Calculated properties

VAl2O5 [Cmcm] was studied in GW (G₀W₀@HSE06), where its theoretical bandgap equals 2.8 eV.
C8H12O3 [P-1] was studied in HSE06, where its theoretical bandgap equals 6.7 eV.
AgKSeF6 [P312] was studied in HSE06, where its theoretical bandgap equals 5.4 eV.
MoB2O6 [Ibam] was studied in HSE06, where its theoretical bandgap equals 4.0 eV.
Within HSE06, SrHAsO4 [P2/c] is found to have a theoretical bandgap of 5.6 eV.
AcBa2RbF8 [I-4m2] was studied in HSE06, where its theoretical bandgap equals 8.6 eV.
Pu2LaI6 [C2/m] was studied in r²SCAN+rVV10, where its theoretical bandgap equals 0.0 eV.
Ca3BrCl5 [Cmmm] was studied in HSE06, where its theoretical bandgap equals 6.5 eV.